crystal & symmetry & system & theory & remark & result \\
\hline
one W atom adsorbed on the Cu(110) slab with an applied equibiaxial tensile strain of 3% & - & - & transition-state theory on r2SCAN+rVV10 & not checked against measurements; the adatom is metastable, as it's lower once it enters or rearranges the surface; functionals disagree on its spin; the prefactor is assumed, and may be tenfold off & rate per path of exchange with a surface atom (25 °C) 1.6e+10 s⁻¹; rate per path of exchange with a surface atom (100 °C) 4.3e+10 s⁻¹ \\
amorphous In-Ga-Zn oxide (In:Ga:Zn = 5:1:3) & - & O atom (neighbours Zn at 1.99 Å (which has 3 O), In at 2.13 Å (5 O), In at 2.25 Å (6 O), In at 2.41 Å (5 O); 2.51 Å from the defect) at an O vacancy (charge 0; the missing O was bonded to 2 In and 2 Zn; nearest metals Zn at 1.6 Å, Zn at 1.7 Å, In at 2.0 Å, In at 2.3 Å and Ga at 3.3 Å), 1 eV broadening, energy scale calibrated to ZnO's measured peak & r2SCAN with half a core hole & such values missed their lab check; a learned potential made the glass; the structure isn't a minimum in HSE06 & onset of the O K-edge absorption (where the cross-section reaches 0.25 Mb) 530.35 eV; centroid of the O K-edge absorption (over 528 to 548 eV) 538.16 eV; peak energy of the O K-edge absorption (1st of 2 peaks) 532.8 eV; peak energy of the O K-edge absorption (2nd of 2 peaks) 538.7 eV \\
lone P atom on free-standing 2D h-BN with a 6-atom ring vacancy, the pore rim of 6 atoms each carrying one H & - & at its landing spot on the sheet & RPBE-D3(0) on r2SCAN+rVV10 geometries & - & net spin moment 1 μB \\
AlN & - & H interstitial defect paired with Mg on the Al site, charge -1, spin 1/2, about Cs symmetry, nucleus: N with 3 Al at 1.84 to 1.87 Å, 1 Mg at 2.04 Å and 1 H at 2.07 Å, 2.07 Å from the atom with the most spin, mean of 2 alike & HSE06 & this charge is never the stable one & principal ¹⁴N hyperfine value (smallest in size) 14.8 MHz; principal ¹⁴N hyperfine value (middle in size) 14.8 MHz; principal ¹⁴N hyperfine value (largest in size) 29.5 MHz; core-polarization part of the isotropic ¹⁴N hyperfine coupling -4.51 MHz \\
rutile TiO2 with 1 Sc for Ti and 1 V for Ti in 16 formula units & - & lowest arrangement found, stress-free, space group Cm, the ideal rutile cell's axes a ≤ b, single domain at 0 K and fixed strain & r2SCAN+rVV10 with PBEsol's Born charges and ε∞ & this method missed its lab check; the cell is polar, so this may be a frozen ferroelectric's response; undoped rutile TiO2 comes out much too soft & permittivity between fields of ±1 MV/cm (along c) 208; polarization induced by 1 MV/cm (along c, in the stiffer sense) 16.99 μC/cm²; energy density stored at 1 MV/cm (along c, in the stiffer sense) 7.72 J/cm³; polarization induced by 1 MV/cm (along c, in the softer sense) 19.62 μC/cm²; energy density stored at 1 MV/cm (along c, in the softer sense) 9.03 J/cm³ \\
amorphous phase of In-Ga-Zn-O with 4:2:3 cation stoichiometry & - & Ga atom (with a share of the trapped electrons; neighbours O at 1.84, 1.90 and 2.02 Å; nearest metal Zn at 2.50 Å; 1.49 Å from the defect) at an O vacancy (charge 0; the missing O was bonded to 1 In, 1 Ga and 2 Zn; nearest metals Ga at 1.5 Å, Zn at 1.7 Å, Zn at 2.1 Å, In at 2.4 Å and Zn at 3.4 Å) & r²SCAN & such values missed their lab check; a learned potential made the glass; the sign means little, as η is near 1 & quadrupole coupling C_Q of ⁷¹Ga 24.3 MHz; field-gradient asymmetry η 0.86 \\
GaN & - & N-site vacancy paired with Zn on the Ga site, spin magnetic moments of 1 and 0 μB in charge states +1 and 0, respectively & HISS & one charge is never the lowest (negative U) & mass-weighted displacement ΔQ between the charge states (+1/0) 3.72 amu^½ Å; largest displacement of an atom between the charge states (+1/0) 0.27 Å \\
InAl3P4 & P-43m & Sb on the Al site, alloy with an ordered atomic arrangement & DD-RSH-CAM & - & emission width at 300 K (hole capture at charge +1) 0.32 eV \\
c-BAs & - & Ti on the B site, 1 × 10²⁰ defects per cm³ in the -1 charge state, 2 unpaired spins each, titanium displaced to an interstitial-like position next to its vacated site, excluding scattering by free carriers & r2SCAN + T-matrix and Boltzmann transport & this method missed its lab check on dopants that give free carriers; leaves out scattering by the defect's spin or reorientation & reduction of the lattice thermal conductivity at 300 K 94 %; added thermal resistivity at 300 K 10 m K/kW \\
H-terminated Si(111) (one H per surface Si atom) & - & etch step (*Si)3SiBr + HCl(g) → (*Si)2SiBrCl + *SiH (HCl breaking the Si-Si back bond), lateral cell size: 1.15 nm² & r2SCAN+rVV10 & this method missed its lab check on barriers; a higher saddle may lie on the way; a lower path may exist; other bonds change too & activation barrier (from the adsorbed state) 2.11 eV; transition-state energy (relative to the separated reactants) 1.93 eV; reverse barrier (from an intermediate) 1.81 eV \\
one Ar atom on free-standing graphene with a ten-atom hole (two fused rings) whose 8 rim atoms each carry one H & - & at the transition state for passing through & r2SCAN+rVV10 & - & widening of the opening (mean in-plane move of the nearest H atoms away from the guest) 0.12 Å \\
Os2Al3 & I4/mmm & unsupported nanowire of diameter 0.77 nm with its axis along [110], made, Al9Os6 per period, 15 atoms in total & RPBE on rescaled r2SCAN geometries & not checked against measurements & excess energy over the bulk crystal (0 K) 0.953 eV/atom; excess energy per nominal surface area (0 K) 2.10 J/m² \\
N-terminated ε-TaN(10-11) surface with one N atom 2.4 Å below it replaced by Pt & - & - & r2SCAN+rVV10 on rescaled rev-vdW-DF2 geometries & the same calculation in rev-vdW-DF2 missed its lab check on pure metals; metastable, as a structure with a displaced host atom lies over 1 eV lower & substitution energy (Pt taken from solid Pt, N returned to gaseous NH3 minus 3/2 H2) 6.74 eV; segregation energy (from the like site 4.8 Å deep, negative if this site is favored) -0.40 eV \\
one palladium atom incorporated on the niobium sublattice of NbSi2 at 4.1 Å below the silicon-terminated (10-12) face & - & - & BEEF-vdW on rescaled rev-vdW-DF2 geometries & the same calculation in rev-vdW-DF2 missed its lab check on pure metals & substitution energy (Pd taken from solid Pd, Nb returned to solid Nb) 1.84 eV \\
monoclinic HfO2 & - & O-site vacancy paired with C on the O site, on O bonded to 4 Hf at 2.20 Å on average and O bonded to 3 Hf at 2.08 Å on average, magnetization 0 μB per cell at charge 0 and 1 μB per cell at charge -1 & DD-r2SCAN + one-dimensional multiphonon theory with HSE06 coupling & other routes probably dominate; such values missed their lab check badly, and real capture can be far faster & direct multiphonon capture cross-section at 300 K (electron capture at charge 0) 5.5e-17 cm² \\
W(110) (clean surface) & - & ordered monolayer of the carboxylic acid C12H25NO2 (R-COOH → RCOO* + ½ H2, R = 11-aminoundecyl), molecules packed at 3.54 per nm², 1 to a cell & BEEF-vdW on rev-vdW-DF2 geometries & not checked against measurements & work function of the uncoated surface 5.06 eV \\
reaction Co(CH2CHCH2)(CO)3* → Co(CH2CHCH)(CO)3* + H* on Co/Si-terminated CoSi(100) precovered with 15.4 H per nm² & - & periodic surface cell of 1.56 square nanometres & optB88-vdW//rev-vdW-DF2 & the same calculation in rev-vdW-DF2 missed its lab check on clean surfaces' barriers; an adsorbed state may be short-lived & activation barrier from the adsorbed reactant 0.81 eV \\
OsAl & Pm-3m & He interstitial defect, most stable position, He coordination: 2 Os + 4 Al & r²SCAN & rough, from a coarse k-mesh & relaxation volume 10.4 Å³ \\
Hf_Pt point defect in suspended monolayer 1T-PtSe2 & - & - & rev-vdW-DF2 & not checked against measurements & formation energy when neutral (from hcp Hf and fcc Pt) -2.45 eV \\
amorphous phase of In-Ga-Zn-O with 2:1:1 cation stoichiometry & - & In atom (bonded to 5 O at 2.05 to 2.16 Å), melt-quench model no. 8, without defects & r2SCAN with semicore states & such values missed their lab check, which had only other elements; a learned potential made the glass & quadrupole coupling C_Q of ¹¹⁵In 224 MHz \\
BiSbTe3 & P2/m & Cu on the Bi site, chemically ordered alloy, growth conditions giving the lowest formation energy, Δμ(Cu) = -0.14 eV, Δμ(Bi) = -0.67 eV with respect to elemental Cu and Bi & r2SCAN+rVV10 with HSE06 band edges & an unsure finite-size correction; not checked against measurements & formation energy with Fermi level at valence band top (charge -2) 0.79 eV; formation energy with Fermi level in mid gap 0.18 eV \\
MgO & Fm-3m & interstitial Sn, in the lowest form on its migration path & HSE06 & not checked against measurements & lowest principal value of the elastic dipole (positive if it expands the crystal) (charge +2, Fermi level at the valence band top) 37.3 eV; middle principal value of the elastic dipole (positive if it expands the crystal) (charge +2, Fermi level at the valence band top) 37.3 eV; highest principal value of the elastic dipole (positive if it expands the crystal) (charge +2, Fermi level at the valence band top) 46.0 eV \\
gas-phase reaction Hf(CH3)2Cp2 + SiH3OSiOSiH3 → Hf(Si(CH3)(OSiH3)2)(CH3)Cp2 & - & second reactant: a molecular model of a twofold Si, which is a silylene; surface modeled: silica & ωB97M-V//ωB97X-D3(BJ) & not checked against measurements & activation enthalpy at 298 K (from separated reactants, singlet path) -18.0 kJ/mol \\
gas-phase dissociative ionization e⁻ + Sn(OH)(iPr-amd) → Sn(iPr-amd)⁺ + OH + 2 e⁻ & - & iPr-amd: N,N'-diisopropylacetamidinato & PBE0-D3(BJ)//ωB97X-D3(BJ) & not checked against measurements & thermochemical threshold energy at 0 K 9.30 eV \\